DFT results

According to DFT (PBE), ε-Ag3Sn (Pmmn) (-1.6% uniaxial strain along [001]) has a density of states within about 0.2 eV of the Fermi level of 0.275 states/eV per atom, an energy relative to the unstrained cell of 0.670 meV/atom and a uniaxial stress, positive in tension of -0.886 GPa. At the r2SCAN meta-GGA level, AuSn2Sb2 (gold tin antimonide) (C222, No. 21) (-0.75% strain applied along the [100] axis) shows a density of states within about 0.2 eV of the Fermi level of 0.433 states/eV per atom. According to DFT (PBEsol), MnFe2Ni3 intermetallic (Pmmm, No. 47) (-3.6% biaxial strain parallel to (100), zero out-of-plane strain) has a density of states within about 0.2 eV of the Fermi level of 1.085 states/eV per atom, a spin polarisation near the Fermi level of 22.33 %, a largest spin moment on one atom of 2.257 μB and a mean in-plane stress, positive in tension of -21.94 GPa. At the r2SCAN meta-GGA level, Ga3N2As (P3m1, No. 156) ((0001) biaxial strain, ε = +1%) shows a density of states within about 0.2 eV of the Fermi level of 0.080 states/eV per atom, an energy relative to the unstrained cell of 2.381 meV/atom and a mean in-plane stress, positive in tension of 2.589 GPa. According to r2SCAN meta-GGA, Fe2Co2Ni (R3m) has a density of states within about 0.2 eV of the Fermi level of 0.708 states/eV per atom, a spin polarisation near the Fermi level of -64.39 % and a largest spin moment on one atom of 2.753 μB. According to DFT (PBE), a sheet of Ti3SSe5 has a density of states within about 0.2 eV of the Fermi level of 0.228 states/eV per atom. At the DFT-LDA level, TiS2 (titanium disulfide) (P-3m1, No. 164) (remark: doubtful) shows a density of states within about 0.2 eV of the Fermi level of 0.207 states/eV per atom. At the DFT (PBEsol) level, Al2B2N3Sb (Amm2) (at 4 GPa) shows a density of states within about 0.2 eV of the Fermi level of 0.162 states/eV per atom. At the DFT (PBE) level, ZrTaC2 (Pmm2) shows a density of states within about 0.2 eV of the Fermi level of 0.671 states/eV per atom and a mean Fermi velocity of 3.075 10⁵ m/s. At the DFT (PBEsol) level, AlV intermetallic (P-6m2, No. 187) shows a density of states within about 0.2 eV of the Fermi level of 0.683 states/eV per atom. At the DFT (PBE) level, Pb2YPS6 (Fm-3m, No. 225) shows a density of states within about 0.2 eV of the Fermi level of 0.346 states/eV per atom. At the r2SCAN meta-GGA level, VNF (Cmmm, No. 65) (remark: not the ground state) shows a density of states within about 0.2 eV of the Fermi level of 0.130 states/eV per atom, a spin polarisation near the Fermi level of 100 % and a largest spin moment on one atom of 1.190 μB.